Ca₂AgCu₂(0 1 0) in C2/c, monoclinic, 11.1 Å thick layer / DFT-HSE06 (remark: doubtful: it includes the strain energy of another functional's geometry) / surface energy σ 0.76 J/m^2
ZrRu in Cmcm, orthorhombic / optPBE-vdW / density of states within about 0.4 eV of the Fermi energy 0.623 states/eV per atom